Within HSE06 hybrid DFT, a neutral C vacancy (site 1 of 3) in TaNb4C5 (R-3m) (40-atom cell, from the pure elements) (remark: doubtful: it includes the strain energy of another functional's geometry) is found to have an E_f of 0.30 eV.
Within PET-OMat-S (machine-learned potential), a Pb dopant on a Tl site (6-fold site) in Br5Cs2Tl3 (C2/m, No. 12) (1 of 9 replaced) (remark: doubtful: it relaxed to a cell whose proportions differ from the given one's by over 8%) is found to have a substitution energy of 0.88 eV.
Within HSE06 hybrid DFT, a (100) film of YRh2B2C (about 8 Å thick) is found to have a D(E) averaged from about 0.2 eV below to about 0.2 eV above E_F of 0.212 states/eV per atom.
a Ga2Mg5Rh4(001) slab (P-1, No. 2) (film thickness 22.4 Å) was studied in r2SCAN+D3(BJ)-ATM+SOC, where its work function equals 4.37 eV.
Within HSE06 hybrid DFT, a Sn2Te5(010) slab (C2/m, No. 12) (film thickness 10.7 Å) is found to have a valence band maximum below the vacuum level of 4.79 eV.
NaSe (P63/mmc, No. 194) was studied in GGA-PBEsol (remark: doubtful), where its hole effective mass (harmonic mean over directions) equals 0.441 m₀.
Within GGA-PBEsol, a C dopant on a N site in N3Y4 (Pm-3m, No. 221) (1 of 24 replaced) is found to have a D(E) averaged from about 0.4 eV below to about 0.4 eV above E_F of 0.341 states/eV per atom.
Within r2SCAN meta-GGA, neutral N at an interstitial site in Ag4Ge2Sc3 (P31m, No. 157) (supercell size: 27 atoms, reference: pure elements) is found to have an E_f of -0.46 eV.
Within r2SCAN meta-GGA, a Pb4SSe2Te(11-20) slab (R3m, No. 160) (film thickness 10.8 Å) is found to have a valence band maximum below the vacuum level of 4.75 eV.
A Be dopant on an Al site (next to 5 As and 1 P) in Al6As4GaP3 (C2/m, No. 12) (1 of 18 replaced) was studied in GGA-PBEsol, where its cell parameter a equals 12.11 angstrom, its unit-cell parameter b equals 3.612 angstrom, its unit-cell parameter c equals 11.00 angstrom, its ⟨d_NN⟩ (dopant site, 6-fold coordination) equals 2.533 angstrom and its lattice volume change on a per-atom basis equals -0.868 %.
CuIn5 (I4/mcm) was studied in PET-OMat-S (machine-learned potential), where its bulk modulus K equals 38 GPa.
Within HSE06 hybrid DFT, Ag3Co2Cu3 (C2/m, No. 12) is found to have a theoretical band gap of 0.00 eV.